First-principles data

compound  space group  system  method  remark  result
monoclinic GaAlAsSb (010)  Cm  13.3 Å film  MS1  -  workfunction 4.47 eV
hexagonal Ba2Al intermetallic  P-62m  (10-10)-oriented surface, 22.7 Å film  r2SCAN+SOC  -  near-Fermi-level density of states (DOS, window half-width ≈ 0.2 eV) 1.038 states/eV per atom
orthorhombic LaCoAl intermetallic  Pbcm  (100)-oriented surface, 5.6 Å film  HSE06 hybrid DFT  doubtful: it includes the strain energy of another functional's geometry  specific surface energy 0.56 J m-2
tetragonal YPt2GaSi (yttrium platinum gallium silicide)  P4/nmm  (100)-oriented surface, 6.2 Å film  r2SCAN meta-GGA  -  mean NN distance 2.543 Å; vertical distance between the film's topmost and bottommost nuclei 4.459 Å; minimum nearest-neighbour distance 2.329 Å